DFT results

Compound & System & Functional & Remark & Nd dopant segregation energy from the center of the film (negative favors segregation) [eV per Nd] \\
\hline
free-standing Hf$_{0.5}$Zr$_{0.5}$O$_2$ slab (parent phase: monoclinic P21/c, orientation: (-111), cation layers: 6) & Hf and Zr in alternate planes, bare, doped with 2 Nd for Hf and 1 O vacancy per 44 Å² cell, dopants in the second cation layer & one-shot HSE06 on r2SCAN+rVV10 orbitals and geometries & the same calculation in r2SCAN+rVV10 missed its lab check; includes a move of the O vacancy to the surface & -0.436 \\